Calculated properties

lithium aluminum disulfide in I-42d, tetragonal, gap: HSE06, wavelength: 589, thickness: 500; r2SCAN+rVV10 with independent particles and HSE06's gap; electronic contribution to the relative permittivity at the independent-particle level: 4.14
RbKO in Pnma, orthorhombic, gap: HSE06, wavelength: 589, thickness: 500; r2SCAN+rVV10 with independent particles and HSE06's gap; electronic contribution to the relative permittivity at the independent-particle level: 3.14
Li3FeNbO5 in Cm, monoclinic, gap: HSE06, wavelength: 589, thickness: 500; r2SCAN+U with independent particles and HSE06's gap; electronic contribution to the relative permittivity at the independent-particle level: 4.44
Ra3Dy4O9 in R32, rhombohedral, gap: HSE06, wavelength: 589, thickness: 500; PBE with independent particles and HSE06's gap; electronic contribution to the relative permittivity at the independent-particle level: 4.05
SrZrSe2S in Pnma, orthorhombic, gap: HSE06, wavelength: 589, thickness: 500; r2SCAN+rVV10 with independent particles and HSE06's gap; electronic contribution to the relative permittivity at the independent-particle level: 7.77
PtBr4 in I41/a, gap: HSE06, wavelength: 589, thickness: 500; r2SCAN+rVV10 with independent particles and HSE06's gap; electronic contribution to the relative permittivity at the independent-particle level: 7.35
ZrIBr in P21/m, gap: HSE06, wavelength: 589, thickness: 500; r2SCAN+rVV10 with independent particles and HSE06's gap; electronic contribution to the relative permittivity at the independent-particle level: 10.80
PdSeS in P21, gap: HSE06, wavelength: 2000, thickness: 500; r2SCAN+rVV10 with independent particles and HSE06's gap; electronic contribution to the relative permittivity at the independent-particle level: 11.09
Li2ZnSiS4 in Pc, monoclinic, gap: HSE06, wavelength: 1030, thickness: 500; r2SCAN+rVV10 with independent particles and HSE06's gap; electronic contribution to the relative permittivity at the independent-particle level: 4.47
IrVO4 in P21, monoclinic, gap: HSE06, wavelength: 589, thickness: 500; r2SCAN+rVV10 with independent particles and HSE06's gap; electronic contribution to the relative permittivity at the independent-particle level: 12.70